DFT results

Ta₄PBr (#99) by MACE-MPA-0 (machine-learned potential) (remark: without LO-TO splitting) → highest Γ-point phonon frequency 231 cm^-1
BaCuAlH₆ (#216) by PET-OMat-S (machine-learned potential) → single-crystal elastic constant C11 44.65 GPa, single-crystal elastic constant C12 57.05 GPa, single-crystal elastic constant C44 35.29 GPa